a Pca2_1 Hf$_{0.5}$Zr$_{0.5}$O$_{2}$ (111) slab in vacuum (6 cation layers) (polar axis c, Hf and Zr in alternate planes, with 1 × (OH⁻ added on the positive face and H⁺ added on the negative face), doped with 1 Sr for Hf and 1 O vacancy per 45 Å² cell, dopants in the outermost cation layer at the polarization's negative face) was studied in PBEsol on r2SCAN+rVV10 geometries (remark: not checked against measurements; includes a lasting rearrangement of the host), where its solution energy with chemical potentials set by B1 SrO and m-HfO$_{2}$ equals -1.358 eV per Sr.